Computed values

In₄S₃Se₃ (1 0 0) (C2), 19.6 Å film
functional: HSEsol
electron affinity: 5.41 eV

Ag₂GaBO₄ (1 0 0) (I4̄), 9.7 Å film
functional: DFT-HSE06
electron affinity: 3.75 eV

In₄GaN₅ (1 0 0) (Imm2), 3.4 Å film
functional: DFT-r2SCAN
electron affinity: 4.02 eV

Pb₄Cd₂S₃Se₃ (0 1 0) (C2/m), 18.5 Å film
functional: MS1
electron affinity: 3.71 eV

MgSiPAs, (010)-oriented film, about 8 Å thick ({110} on the underlying tetragonal axes)
functional: mBEEF
electron affinity: 4.39 eV

Ge₂SeTe (Pmc2₁), 2D form, 2 layers
functional: r2SCAN+rVV10
remark: doubtful: the cells may differ in a second way, such as a distortion that only some of them made, so their differences needn't come from the stated change
electron affinity: 3.61 eV

HgInPSe (R3m), (11-20) surface, 12.6 Å film
functional: BEEF-vdW
electron affinity: 4.84 eV

In₂Ga₃AsSb₄ (112̄0) (R3m), 8.8 Å film
functional: HSEsol
electron affinity: 3.76 eV

Mg2Pb2SnS5 (R3m), (11-20) surface, 7.9 Å film
functional: DFT-r2SCAN
remark: doubtful: the cells may differ in a second way, such as a distortion that only some of them made, so their differences needn't come from the stated change
electron affinity: 3.03 eV

Pb₃CdSSe₃ (Imm2), 2D form, 1 layer
functional: r2SCAN+rVV10
remark: doubtful
electron affinity: 3.32 eV

ScCoP (0 1 0) (Pnma), 7.4 Å film
functional: r2SCAN+rVV10
electron affinity: 3.98 eV

In₂CrTeO₈ (0 1 0) (Cmmm), 10.3 Å film
functional: DFT-r2SCAN
electron affinity: 6.62 eV